Relaxed structures from a DFT study of aniline adsorbed on GaAs(100)-(2×2), ending in As-S pairs

They can include metastable forms and reference structures, such as a clean host or a free molecule. Learned potentials proposed many of the starting structures, and made any amorphous part.

A slab (As36C6Ga32H11NS4), relaxed in r2SCAN+rVV10 with the first 36 atoms held:
90
Lattice="11.2952 0 0 0 11.2952 0 0 0 34" pbc="T T F"
H 3.928 4 5
H 10.191 4.471 5
H 9.575 9.648 5
H 4.544 10.119 5
As 6.583 0.917 6.046
As 1.889 1.906 6.046
As 0.935 6.565 6.046
As 7.536 7.554 6.046
As 3.643 3.648 6.442
As 10.476 4.823 6.442
As 9.291 9.296 6.442
As 4.828 10.471 6.442
Ga 2.82 0.202 7.57
Ga 5.652 2.622 7.57
Ga 0.201 2.829 7.589
Ga 2.623 5.642 7.589
Ga 8.467 5.849 7.57
Ga 0.004 8.27 7.57
Ga 5.848 8.477 7.589
Ga 8.271 11.29 7.589
As 9.883 1.412 8.9
As 7.059 4.236 8.859
As 4.236 7.059 8.9
As 1.412 9.883 8.859
As 4.236 1.412 9.121
As 9.883 7.059 9.121
As 1.412 4.236 9.159
As 7.059 9.883 9.159
Ga 0 0 10.432
Ga 5.648 0 10.432
Ga 2.824 2.824 10.432
Ga 8.471 2.824 10.432
Ga 0 5.648 10.432
Ga 5.648 5.648 10.432
Ga 2.824 8.471 10.432
Ga 8.471 8.471 10.432
As 1.456 1.36 11.842
As 7.013 1.467 11.847
As 4.3 4.181 11.842
As 9.815 4.295 11.843
As 7.103 7.005 11.845
As 1.371 7.11 11.848
As 9.947 9.825 11.839
As 4.171 9.939 11.845
Ga 11.273 2.826 13.08
Ga 2.857 5.654 13.095
Ga 5.622 8.464 13.088
Ga 8.49 11.289 13.082
Ga 5.661 2.844 13.427
Ga 8.449 5.632 13.43
Ga 0.012 8.483 13.42
Ga 2.809 11.289 13.424
As 9.887 1.407 14.416
As 1.413 4.236 14.39
As 4.253 7.049 14.447
As 7.059 9.876 14.39
As 4.232 1.425 14.904
As 9.877 7.061 14.901
As 1.408 9.884 14.932
As 7.051 4.239 14.957
Ga 0.238 5.549 16.036
Ga 5.857 11.172 16.035
Ga 11.185 0.231 16.068
Ga 8.57 2.574 16.054
Ga 2.593 2.951 16.059
Ga 5.536 5.876 16.131
Ga 2.943 8.259 16.068
Ga 8.227 8.569 16.055
S 10.428 3.69 17.206
S 3.667 4.787 17.244
S 4.746 9.388 17.197
S 9.343 10.405 17.206
As 7.688 0.744 17.55
As 0.787 2.046 17.578
As 2.026 6.442 17.569
As 6.436 7.711 17.611
H 7.608 3.192 18.824
H 8.769 5.22 18.766
N 7.986 5.797 19.052
C 6.811 3.698 19.359
C 6.923 5.066 19.61
H 8.297 6.569 19.623
H 5.667 1.914 19.65
C 5.724 2.981 19.839
C 5.934 5.701 20.364
C 4.731 3.616 20.575
H 6.016 6.761 20.574
C 4.849 4.976 20.839
H 3.879 3.059 20.943
H 4.087 5.483 21.417

A slab (As36C6Ga32H11NS4), relaxed in r2SCAN+rVV10 with the first 36 atoms held:
90
Lattice="11.2952 0 0 0 11.2952 0 0 0 34" pbc="T T F"
H 3.928 4 5
H 10.191 4.471 5
H 9.575 9.648 5
H 4.544 10.119 5
As 6.583 0.917 6.046
As 1.889 1.906 6.046
As 0.935 6.565 6.046
As 7.536 7.554 6.046
As 3.643 3.648 6.442
As 10.476 4.823 6.442
As 9.291 9.296 6.442
As 4.828 10.471 6.442
Ga 2.82 0.202 7.57
Ga 5.652 2.622 7.57
Ga 0.201 2.829 7.589
Ga 2.623 5.642 7.589
Ga 8.467 5.849 7.57
Ga 0.004 8.27 7.57
Ga 5.848 8.477 7.589
Ga 8.271 11.29 7.589
As 9.883 1.412 8.9
As 7.059 4.236 8.859
As 4.236 7.059 8.9
As 1.412 9.883 8.859
As 4.236 1.412 9.121
As 9.883 7.059 9.121
As 1.412 4.236 9.159
As 7.059 9.883 9.159
Ga 0 0 10.432
Ga 5.648 0 10.432
Ga 2.824 2.824 10.432
Ga 8.471 2.824 10.432
Ga 0 5.648 10.432
Ga 5.648 5.648 10.432
Ga 2.824 8.471 10.432
Ga 8.471 8.471 10.432
As 1.454 1.362 11.848
As 7.016 1.464 11.843
As 4.3 4.178 11.845
As 9.821 4.291 11.842
As 7.105 7.005 11.848
As 1.366 7.111 11.845
As 9.95 9.822 11.844
As 4.17 9.939 11.839
Ga 8.496 0 13.082
Ga 11.277 2.831 13.095
Ga 2.84 5.644 13.089
Ga 5.616 8.465 13.084
Ga 5.668 2.835 13.425
Ga 8.463 5.632 13.427
Ga 0.01 8.475 13.43
Ga 2.808 11.279 13.421
As 9.883 1.411 14.427
As 1.402 4.25 14.413
As 4.225 7.058 14.427
As 7.054 9.884 14.384
As 4.237 1.407 14.896
As 7.072 4.23 14.942
As 9.886 7.049 14.922
As 1.412 9.876 14.939
Ga 2.612 2.942 16.044
Ga 8.221 8.57 16.032
Ga 5.877 11.182 16.044
Ga 11.197 0.235 16.064
Ga 8.597 2.591 16.087
Ga 0.227 5.531 16.105
Ga 5.524 5.855 16.062
Ga 2.916 8.223 16.086
S 10.443 3.674 17.245
S 3.731 4.736 17.2
S 4.763 9.35 17.208
S 9.329 10.416 17.21
As 7.679 0.771 17.58
As 0.807 2.038 17.57
As 2.045 6.416 17.617
As 6.401 7.7 17.552
H 8.788 7.488 18.826
H 10.796 8.684 18.783
N 0.089 7.908 19.069
C 9.303 6.701 19.369
C 10.667 6.835 19.624
H 0.852 8.232 19.646
H 7.533 5.536 19.66
C 8.598 5.608 19.853
C 0.019 5.856 20.383
C 9.244 4.628 20.597
H 1.078 5.952 20.593
C 10.602 4.765 20.862
H 8.696 3.773 20.971
H 11.118 4.013 21.447

A slab (As36C6Ga32H11NS4), relaxed in r2SCAN+rVV10 with the first 36 atoms held:
90
Lattice="11.2952 0 0 0 11.2952 0 0 0 34" pbc="T T F"
H 3.928 4 5
H 10.191 4.471 5
H 9.575 9.648 5
H 4.544 10.119 5
As 6.583 0.917 6.046
As 1.889 1.906 6.046
As 0.935 6.565 6.046
As 7.536 7.554 6.046
As 3.643 3.648 6.442
As 10.476 4.823 6.442
As 9.291 9.296 6.442
As 4.828 10.471 6.442
Ga 2.82 0.202 7.57
Ga 5.652 2.622 7.57
Ga 0.201 2.829 7.589
Ga 2.623 5.642 7.589
Ga 8.467 5.849 7.57
Ga 0.004 8.27 7.57
Ga 5.848 8.477 7.589
Ga 8.271 11.29 7.589
As 9.883 1.412 8.9
As 7.059 4.236 8.859
As 4.236 7.059 8.9
As 1.412 9.883 8.859
As 4.236 1.412 9.121
As 9.883 7.059 9.121
As 1.412 4.236 9.159
As 7.059 9.883 9.159
Ga 0 0 10.432
Ga 5.648 0 10.432
Ga 2.824 2.824 10.432
Ga 8.471 2.824 10.432
Ga 0 5.648 10.432
Ga 5.648 5.648 10.432
Ga 2.824 8.471 10.432
Ga 8.471 8.471 10.432
As 1.455 1.363 11.848
As 7.016 1.465 11.842
As 4.3 4.179 11.845
As 9.821 4.292 11.841
As 7.106 7.005 11.847
As 1.366 7.112 11.844
As 9.95 9.823 11.843
As 4.17 9.94 11.838
Ga 8.498 0.003 13.08
Ga 11.279 2.834 13.095
Ga 2.841 5.646 13.088
Ga 5.619 8.467 13.081
Ga 5.669 2.837 13.424
Ga 8.465 5.634 13.426
Ga 0.012 8.477 13.429
Ga 2.809 11.281 13.419
As 9.884 1.415 14.425
As 1.402 4.254 14.413
As 4.23 7.059 14.423
As 7.055 9.888 14.381
As 4.237 1.408 14.894
As 7.074 4.232 14.94
As 9.888 7.051 14.92
As 1.414 9.879 14.937
Ga 2.614 2.945 16.042
Ga 8.222 8.572 16.026
Ga 5.88 11.185 16.041
Ga 11.199 0.24 16.06
Ga 8.6 2.595 16.086
Ga 0.231 5.537 16.106
Ga 5.527 5.857 16.06
Ga 2.923 8.228 16.079
S 10.446 3.678 17.247
S 3.736 4.736 17.196
S 4.767 9.353 17.205
S 9.33 10.421 17.202
As 6.405 7.703 17.549
As 7.681 0.775 17.577
As 0.81 2.04 17.569
As 2.054 6.426 17.611
H 10.896 8.786 18.722
H 8.871 7.619 18.781
N 0.178 8.008 19.022
C 9.375 6.834 19.335
H 7.592 5.689 19.63
C 10.739 6.955 19.595
H 0.945 8.331 19.595
C 8.656 5.753 19.827
C 0.076 5.981 20.372
C 9.289 4.775 20.585
H 1.135 6.07 20.589
C 10.646 4.902 20.858
H 8.731 3.927 20.962
H 11.151 4.152 21.455

A slab (As36C6Ga32H11NS4), relaxed in r2SCAN+rVV10 with the first 36 atoms held:
90
Lattice="11.2952 0 0 0 11.2952 0 0 0 34" pbc="T T F"
H 3.928 4 5
H 10.191 4.471 5
H 9.575 9.648 5
H 4.544 10.119 5
As 6.583 0.917 6.046
As 1.889 1.906 6.046
As 0.935 6.565 6.046
As 7.536 7.554 6.046
As 3.643 3.648 6.442
As 10.476 4.823 6.442
As 9.291 9.296 6.442
As 4.828 10.471 6.442
Ga 2.82 0.202 7.57
Ga 5.652 2.622 7.57
Ga 0.201 2.829 7.589
Ga 2.623 5.642 7.589
Ga 8.467 5.849 7.57
Ga 0.004 8.27 7.57
Ga 5.848 8.477 7.589
Ga 8.271 11.29 7.589
As 9.883 1.412 8.9
As 7.059 4.236 8.859
As 4.236 7.059 8.9
As 1.412 9.883 8.859
As 4.236 1.412 9.121
As 9.883 7.059 9.121
As 1.412 4.236 9.159
As 7.059 9.883 9.159
Ga 0 0 10.432
Ga 5.648 0 10.432
Ga 2.824 2.824 10.432
Ga 8.471 2.824 10.432
Ga 0 5.648 10.432
Ga 5.648 5.648 10.432
Ga 2.824 8.471 10.432
Ga 8.471 8.471 10.432
As 1.457 1.36 11.845
As 7.015 1.465 11.844
As 4.301 4.178 11.843
As 9.818 4.293 11.843
As 7.101 7.009 11.847
As 1.368 7.111 11.844
As 9.951 9.825 11.841
As 4.172 9.94 11.845
Ga 8.498 0 13.08
Ga 11.272 2.823 13.086
Ga 2.85 5.65 13.086
Ga 5.622 8.47 13.094
Ga 5.659 2.832 13.426
Ga 8.454 5.636 13.424
Ga 0.022 8.487 13.423
Ga 2.808 11.283 13.426
As 9.883 1.409 14.426
As 1.413 4.237 14.391
As 4.221 7.068 14.434
As 7.065 9.888 14.39
As 4.235 1.409 14.913
As 7.054 4.235 14.939
As 9.886 7.064 14.899
As 1.415 9.885 14.945
Ga 0.233 5.543 16.043
Ga 8.24 8.582 16.046
Ga 11.184 0.226 16.072
Ga 8.574 2.587 16.07
Ga 2.594 2.945 16.053
Ga 5.529 5.881 16.07
Ga 2.939 8.261 16.103
Ga 5.879 11.172 16.057
S 10.415 3.71 17.209
S 3.678 4.779 17.233
S 4.81 9.332 17.206
S 9.335 10.427 17.23
As 7.678 0.776 17.581
As 0.765 2.069 17.562
As 2.029 6.433 17.576
As 6.442 7.689 17.568
H 2.648 0.833 19.127
N 1.31 9.833 19.079
H 0.715 10.651 19.071
H 0.811 9.039 19.455
C 3.184 0 19.575
C 2.563 10.046 19.665
H 4.927 1.165 19.995
C 4.467 0.186 20.069
C 3.248 8.997 20.285
H 2.771 8.026 20.372
C 5.157 10.428 20.66
C 4.533 9.191 20.771
H 6.162 10.573 21.034
H 5.052 8.362 21.238
